Formula & Case & Functional & Remark & Activation energy for reaction out of the adsorbed state from the Arrhenius equation at 250 °C [eV] & Base-10 logarithm of the unimolecular rate constant from the adsorbed state in s⁻¹ at 250 °C & log10 of the back-reaction rate constant in s⁻¹ at 250 °C & log10 of the reaction probability per surface collision at 250 °C \\
\hline
amorphous HfO2 with 6.7×10¹⁴ OH/cm² & reaction O-H* + HfCp(OMe)3 → O-Hf(OMe)3* + CpH (HfCp(OMe)3 = (cyclopentadienyl)trimethoxohafnium) at a full inhibitor layer of (dimethylamino)trimethylsilane (bound by SiMe3(NMe2) + H* → SiC3H9* + C2H7N; 2.5 per nm²), less one molecule per cell,, at a gas pressure of 10 Pa, in a 1.19 nm² simulation cell & transition-state theory on HSE06-D3(BJ)//r²SCAN+rVV10 & not checked against measurements; one patch of a glass that a learned potential made; with estimated vibrations & 0.97 & 2.7 & -2.7 & -4.8 \\